DFT results

Q: What does r²SCAN give for Ta5CN4 (P-6m2)?
A: The modulus of rigidity (G) is 244 GPa and the Young's modulus (Y) is 592 GPa.

Task: estimate the Boltzmann equation in PET-OMat, on a structure that the potential relaxed and DFT didn't result for Cu3O6W (Pa-3) (temperature: 300) (remark: without scattering by spins).
Answer: mean LTC at room temperature (phonon Boltzmann equation, machine-learned force field) 1.79 W m⁻¹ K⁻¹, lattice thermal conductivity (LTC) along the highest-LTC direction, MLFF-based BTE, 300 K 1.79 W m⁻¹ K⁻¹, lattice contribution to the thermal conductivity at room temperature, minimized over direction (Boltzmann equation, ML interatomic potential) 1.79 W m⁻¹ K⁻¹, highest-to-lowest directional ratio of lattice thermal conductivity κl at room temperature obtained by solving the BTE with a machine learning potential (MLP) 1.00, directionally averaged lattice thermal conductivity κL of the isotopically pure crystal at room temperature from the phonon BTE with an ML potential 1.79 W m⁻¹ K⁻¹ and phonon thermal conductivity along a at room temperature from the BTE with MLIP force constants 1.79 W m⁻¹ K⁻¹